DFT-r2SCAN gives Pb5S3Se2 [R-3m, rhombohedral] (-1.5% [0001] uniaxial strain) a total energy per atom referenced to zero strain of 0.984 meV per atom and a σ (uniaxial, tension positive) of -0.755 GPa.
DFT (LDA) predicts that CdMgSTe [Pmm2] (-2.25% biaxial strain in the (100) plane, other dimensions held) has a total energy per atom referenced to zero strain of 10.32 meV per atom and an average of the two in-plane principal stresses (tension taken as positive) of -2.744 GPa.
DFT-PBEsol predicts that YAlO3 [Imma] (-1% uniaxial strain along [100]) has a total energy per atom referenced to zero strain of 1.084 meV per atom and a σ (uniaxial, tension positive) of -3.468 GPa.
DFT-r2SCAN gives Mg3CdTe4 [P-43m] (-0.5% uniaxial strain along [111]) a total energy per atom referenced to zero strain of 0.147 meV per atom and a σ (uniaxial, tension positive) of -0.245 GPa.
DFT-PBEsol gives wurtzite MgSe [P63mc] (+1.2% biaxial strain in the (11-20) plane) a total energy per atom referenced to zero strain of 1.462 meV per atom and an average of the two in-plane principal stresses (tension taken as positive) of 0.786 GPa.
DFT-r2SCAN gives B5Bi2As2Sb [R3m, rhombohedral] (ε_biax = -1% in the (0001) plane) a total energy per atom referenced to zero strain of 2.904 meV per atom and an average of the two in-plane principal stresses (tension taken as positive) of -2.747 GPa.
DFT (LDA) gives scheelite calcium tungstate ((001)-plane biaxial strain: +1.5%, cell clamped out of plane) a total energy per atom referenced to zero strain of 3.541 meV per atom and an average of the two in-plane principal stresses (tension taken as positive) of 3.407 GPa.
DFT-HSE06 gives PtIr2Cu3 [P-6m2] (+2.25% biaxial strain in the (0001) plane) (remark: doubtful) a total energy per atom referenced to zero strain of 21.57 meV per atom.
r2SCAN+D3(BJ) predicts that Ga2SeS [R3m, rhombohedral] ((0001)-plane biaxial strain: +2%, cell clamped out of plane) has a total energy per atom referenced to zero strain of 7.189 meV per atom and an average of the two in-plane principal stresses (tension taken as positive) of 2.574 GPa.
PET-OMat-S (machine-learned potential) predicts that cubic perovskite CsHgF3 [Pm-3m, cubic] (ε_biax = -2.4% in the (111) plane) has a total energy per atom referenced to zero strain of 4.308 meV per atom and an average of the two in-plane principal stresses (tension taken as positive) of -1.403 GPa.
SevenNet-l3i5+D3(BJ) (machine-learned potential) gives Cs4ZnP2 [R-3m, rhombohedral] (ε_biax = +0.8% in the (0001) plane) a total energy per atom referenced to zero strain of 0.437 meV per atom and an average of the two in-plane principal stresses (tension taken as positive) of 0.194 GPa.
DFT-r2SCAN predicts that MgHg3SeTe3 [R3m] (-1.6% biaxial strain in the (0001) plane) has a total energy per atom referenced to zero strain of 3.990 meV per atom and an average of the two in-plane principal stresses (tension taken as positive) of -1.200 GPa.
PET-OMat-S (machine-learned potential) predicts that V6Mo3MnCr2 [Cmmm, orthorhombic] (+2.4% [010] uniaxial strain) has a total energy per atom referenced to zero strain of 2.733 meV per atom and a σ (uniaxial, tension positive) of 2.834 GPa.
DFT-PBEsol gives ZnGaAlS2O2 [C2, monoclinic] (ε_biax = +1% in the (001) plane) a total energy per atom referenced to zero strain of 1.676 meV per atom and an average of the two in-plane principal stresses (tension taken as positive) of 1.633 GPa.
DFT-r2SCAN gives LiNbO3-type zinc metatitanate (+0.8% [1-100] uniaxial strain) a total energy per atom referenced to zero strain of 0.470 meV per atom and a σ (uniaxial, tension positive) of 1.823 GPa.
PET-OMAD-S (machine-learned potential) gives V5Mo [P-3m1, trigonal] (ε_biax = -1.2% in the (0001) plane) a total energy per atom referenced to zero strain of 0.931 meV per atom and an average of the two in-plane principal stresses (tension taken as positive) of -0.950 GPa.
r2SCAN+SOC predicts that Ba2PbF6 [Immm, orthorhombic] (ε_biax = -0.8% in the (010) plane) has a total energy per atom referenced to zero strain of 0.757 meV per atom and an average of the two in-plane principal stresses (tension taken as positive) of -0.803 GPa.
GFN1-xTB (tight binding) predicts that Si3Ge2Sn [P3m1, trigonal] (-1.6% [0001] uniaxial strain) has a total energy per atom referenced to zero strain of 2.331 meV per atom and a σ (uniaxial, tension positive) of -1.890 GPa.
DFT-PBEsol gives Ag2CdGeS4 [I-4, tetragonal] (ε_biax = +2.25% in the (001) plane) a total energy per atom referenced to zero strain of 3.442 meV per atom and an average of the two in-plane principal stresses (tension taken as positive) of 1.091 GPa.
SevenNet-0 (machine-learned potential) gives antifluorite lithium telluride (ε_biax = -1.5% in the (001) plane) a total energy per atom referenced to zero strain of 1.280 meV per atom and an average of the two in-plane principal stresses (tension taken as positive) of -0.585 GPa.
r2SCAN+D3(BJ) gives TeP2O6F2 [P-3, trigonal] ((0001)-plane biaxial strain: +1%, cell clamped out of plane) a total energy per atom referenced to zero strain of 0.552 meV per atom and an average of the two in-plane principal stresses (tension taken as positive) of 0.623 GPa.
DFT (LDA) predicts that C40 chromium disilicide [P6222, hexagonal] (+4.5% [11-20] uniaxial strain) has a total energy per atom referenced to zero strain of 26.20 meV per atom and a σ (uniaxial, tension positive) of 15.52 GPa.
optB88-vdW gives Ag2Zn [I4/mmm, tetragonal] (ε_biax = +2.4% in the (100) plane) (remark: doubtful) a total energy per atom referenced to zero strain of 3.088 meV per atom.
DFT-PBEsol predicts that LiCd2GaS4 [I-42m, tetragonal] (ε_biax = -1.5% in the (001) plane) has a total energy per atom referenced to zero strain of 1.475 meV per atom and an average of the two in-plane principal stresses (tension taken as positive) of -0.720 GPa.
DFT-r2SCAN predicts that chalcopyrite CuBSe2 (+1.5% [110] uniaxial strain) has a total energy per atom referenced to zero strain of 1.631 meV per atom and a σ (uniaxial, tension positive) of 2.038 GPa.
DFT-PBEsol gives SiTe2 [I-42d] (-1.6% uniaxial strain along [001]) a total energy per atom referenced to zero strain of 0.186 meV per atom and a σ (uniaxial, tension positive) of -0.121 GPa.
DFT-PBEsol predicts that Ga2Te3 (gallium(III) telluride) [I41md, tetragonal] (ε_biax = -1.5% in the (001) plane) has a total energy per atom referenced to zero strain of 2.951 meV per atom and an average of the two in-plane principal stresses (tension taken as positive) of -0.945 GPa.
MACE-MPA-0+D3(BJ) (machine-learned potential) predicts that CsCuSe [Cmcm] (+2.4% uniaxial strain along [100]) has a total energy per atom referenced to zero strain of 0.934 meV per atom and a σ (uniaxial, tension positive) of 0.351 GPa.
DFT-r2SCAN predicts that rock salt sodium bromide (applied [110]–[001] shear of +2.25%) has a total energy per atom referenced to zero strain of 0.452 meV per atom and a σ_shear of 0.245 GPa.
DFT-PBEsol gives stannite Cu2ZnGeTe4 (-1.5% [100] uniaxial strain) a total energy per atom referenced to zero strain of 0.832 meV per atom and a σ (uniaxial, tension positive) of -0.653 GPa.
PET-MAD-S 1.6 (machine-learned potential) gives ZnAlAsS [R3m, rhombohedral] (ε_biax = +1% in the (10-10) plane) a total energy per atom referenced to zero strain of 1.758 meV per atom and an average of the two in-plane principal stresses (tension taken as positive) of 1.315 GPa.
DFT-PBEsol predicts that Ag2CdSiSe3Te [Cm] (+1.5% biaxial strain in the (100) plane) has a total energy per atom referenced to zero strain of 2.738 meV per atom and an average of the two in-plane principal stresses (tension taken as positive) of 1.130 GPa.